Calculated properties

Calculations on Ni15 Rh1 Zn4 (No. 123) with DFT-r2SCAN yield a Fermi-level DOS projected onto Ni 3d orbitals (per eV per Ni atom) of 0.71, a Fermi-level DOS projected onto Rh 4d orbitals (per eV per Rh atom) of 0.91 and a Fermi-level DOS projected onto Zn 3d orbitals (per eV per Zn atom) of 0.019. Calculations on Fe1 Ga3 (No. 136) with r2SCAN with spin–orbit coupling yield a r2SCAN band gap with spin-orbit coupling of 0.61 eV. Calculations on Fe6 Ge6 Yb1 (No. 191) with DFT-r2SCAN yield a d ln M/d ln V of 0.84 and an inverse volume compressibility of 126 GPa. Calculations on La5Co4 (C2/m) with DFT-r2SCAN yield a plasma frequency of 1.42 eV, a Fermi-surface rms average of v_F of 1.67 ×10⁵ m/s, an electrical resistivity times electron MFP of 44.4 ×10⁻¹⁶ Ω m², a ħω_p,min of 1.27 eV, a maximum Drude plasma frequency of 1.55 eV and an electrical resistivity times electron mean free path (ρ·λ) for transport along the best axis of 38.2 ×10⁻¹⁶ Ω m².